Simulation summary

dinickel silicide (Fm-3m, #225) was studied in r2SCAN, where its ρ equals 6.627 g/cm3, its average nearest-neighbour interatomic distance equals 2.279 Å, its lattice constant a equals 5.263 Å and its ⟨d_NN⟩ (Ni site, 4-fold coordination) equals 2.279 Å. Experimentally, Ni2Si (Pnma) has a density of 7.4 g/cm³ (300 K).
Sr2RuCuSi2 (P-4m2, #115) was studied in PBEsol, where its ρ equals 4.757 g/cm3, its average nearest-neighbour interatomic distance equals 2.631 Å, its lattice constant a equals 3.946 Å, its unit-cell edge length c equals 8.881 Å and its ⟨d_NN⟩ (Cu site, 4-fold coordination) equals 2.372 Å.
Within r2SCAN, ordered AlP0.5Sb0.5 (I-42d, #122) is found to have a ρ of 3.494 g/cm3, an average nearest-neighbour interatomic distance of 2.460 Å, a lattice constant a of 5.829 Å, a unit-cell edge length c of 11.57 Å and a ⟨d_NN⟩ (Al site, 4-fold coordination) of 2.524 Å.
B7NAs6 (R3) was studied in r2SCAN, where its ρ equals 5.182 g/cm3, its average nearest-neighbour interatomic distance equals 1.893 Å, its lattice constant a equals 8.643 Å, its unit-cell edge length c equals 8.012 Å and its d_avg (B site to first-shell neighbours) equals 1.938 Å.
InScAl3N5 (R3m) was studied in r2SCAN, where its ρ equals 4.229 g/cm3, its average nearest-neighbour interatomic distance equals 1.940 Å, its lattice constant a equals 3.242 Å, its unit-cell edge length c equals 40.21 Å and its ⟨d_NN⟩ (Sc site, 4-fold coordination) equals 2.056 Å.
Within r2SCAN, VPdPt2 (P4/mmm, #123) is found to have a ρ of 15.46 g/cm3, an average nearest-neighbour interatomic distance of 2.748 Å, an average distance d_avg from Pt to the 12 nearest atoms of 2.750 Å and an average distance d_avg from Pd to the 12 nearest atoms of 2.750 Å.
Within PBEsol, BaLa2Mn (R3m, #160) is found to have a ρ of 5.661 g/cm3, an average nearest-neighbour interatomic distance of 3.092 Å, a lattice constant a of 4.049 Å, a unit-cell edge length c of 29.13 Å and a ⟨d_NN⟩ (Mn site, 6-fold coordination) of 2.792 Å.
Zn2ScAl3O8 (R-3m, #166) was studied in HSE06, where its ρ equals 4.551 g/cm3, its average nearest-neighbour interatomic distance equals 1.935 Å, its lattice constant a equals 5.768 Å, its unit-cell edge length c equals 14.61 Å and its ⟨d_NN⟩ (Al site, 6-fold coordination) equals 1.926 Å.